{"formula": "beta-diniobium carbide", "case": "-3% axial strain in the [112̄0] direction", "xc": "PET-OMAD-S (machine-learned potential)", "strain energy per atom [meV/atom]": 9.426, "σ_uniaxial (tensile > 0) [GPa]": -7.303}
{"formula": "NaUO4", "sg": "R-3m", "case": "+3.6% biaxial strain in the (0001) plane", "xc": "GGA-PBEsol", "remark": "doubtful: two programs disagree under PBEsol", "strain energy per atom [meV/atom]": 29.34}
{"formula": "ordered Mg₀.₂Zn₀.₈O", "sg": "Immm", "case": "-1% isotropic strain within the (001) plane", "xc": "MACE-MPA-0+D3(BJ) (machine-learned potential)", "strain energy per atom [meV/atom]": 1.973, "average of the two in-plane principal stresses (tension taken as positive) [GPa]": -3.227}
{"formula": "Si₂CN₄", "sg": "Aea2", "case": "-0.5% axial strain in the [010] direction", "xc": "SevenNet-l3i5 (machine-learned potential)", "strain energy per atom [meV/atom]": 0.377, "σ_uniaxial (tensile > 0) [GPa]": -1.794}
{"formula": "Bi₃SbSe₂Te₄", "sg": "Pm", "case": "+2% isotropic strain within the (010) plane", "xc": "rev-vdW-DF2", "strain energy per atom [meV/atom]": 4.727, "average of the two in-plane principal stresses (tension taken as positive) [GPa]": 1.118}
{"formula": "BaCaAl₄O₈", "sg": "Pm", "case": "-1.5% isotropic strain within the (100) plane", "xc": "rigid-ion Morse (force field)", "strain energy per atom [meV/atom]": 4.124, "average of the two in-plane principal stresses (tension taken as positive) [GPa]": -4.093}
{"formula": "Ba₂ZnBi₂", "sg": "Ibam", "case": "-1.2% axial strain in the [010] direction", "xc": "MACE-MPA-0 (machine-learned potential)", "strain energy per atom [meV/atom]": 0.917, "σ_uniaxial (tensile > 0) [GPa]": -0.640}
{"formula": "Hg₂Zn₅S₅Se₂", "sg": "R3m", "case": "+1.6% isotropic strain within the (0001) plane", "xc": "MACE-MPA-0 (machine-learned potential)", "strain energy per atom [meV/atom]": 4.006, "average of the two in-plane principal stresses (tension taken as positive) [GPa]": 1.703}